Computed values

At the r²SCAN+rVV10 level, Pb<sub>5</sub>S<sub>2</sub>I<sub>6</sub> in C2/m, No. 12 shows a theoretical density of 6.65 g/cc, an energy relative to the most stable decomposition products of -5 meV per atom and a crystal binding energy relative to isolated atoms of 3.06 eV atom⁻¹. In the lab, Pb5S2I6 (C2/m) shows a density of 6.743 g/cm³ (monoclinic, calculated from lattice parameters, X-ray).

At the DD-r²SCANH with spin-orbit coupling level, NaAu(CO<sub>3</sub>)<sub>2</sub> in Cmme, No. 67 shows a computed electronic band gap of 6.02 eV.

According to r2SCAN meta-GGA, Ni<sub>3</sub>In<sub>7</sub> intermetallic in Im-3m, No. 229 has a net magnetization of 0.00 μB/atom.

At the r2SCAN meta-GGA level, CrSb3 in Im-3 shows an E<sub>form</sub> of -0.06 eV atom⁻¹.

At the r2SCAN meta-GGA level, Sc2Fe3Os in P63/mmc shows an E<sub>form</sub> of -0.26 eV atom⁻¹.

According to r²SCAN+U, LiFeO(PO<sub>4</sub>) in Cmme, No. 67 has an E<sub>form</sub> of -1.99 eV atom⁻¹.

According to r²SCAN+rVV10, YWO<sub>4</sub>Br in P-1, No. 2 has a net magnetization of 0.00 μB/atom.

According to r2SCAN meta-GGA, the lithium iridium oxide LiIrO<sub>3</sub> in Fddd, No. 70 has an average volume per atom of 11.1 Å³ per atom.

At the r²SCAN+rVV10 level, BaAuO<sub>2</sub>Br in Ama2, No. 40 shows a net magnetization of 0.00 μB/atom.

According to r2SCAN meta-GGA, K10Cu3O7 in P1 has an E<sub>form</sub> of -1.13 eV atom⁻¹.

At the r²SCAN+rVV10 level, LaPBr in C2/m, No. 12 shows an E<sub>form</sub> of -1.74 eV atom⁻¹.

At the r²SCAN+rVV10 level, SrLu<sub>2</sub>O<sub>2</sub>F<sub>4</sub> in P-3m1, No. 164 shows a net magnetization of 0.00 μB/atom.

At the r²SCAN+rVV10 level, Cs<sub>3</sub>Ag<sub>4</sub>C<sub>16</sub>F<sub>7</sub> in Pm, No. 6 shows an average volume per atom of 14.5 Å³ per atom.

At the r²SCAN+rVV10 level, Mn<sub>2</sub>CoH<sub>5</sub>O in I4mm, No. 107 shows a net magnetization of 0.00 μB/atom.

According to DFT (PBE), Mn2Ni4RhCu in I4/mmm has a theoretical density of 8.89 g/cc, an energy relative to the most stable decomposition products of 39 meV per atom, a crystal binding energy relative to isolated atoms of 4.59 eV atom⁻¹ and a DOS at the Fermi level of 1.04 per eV per atom.

According to DFT (PBE), the dysprosium rhenium boride DyReB<sub>3</sub> in P2<sub>1</sub>/m, No. 11 has an E<sub>form</sub> of -0.53 eV atom⁻¹.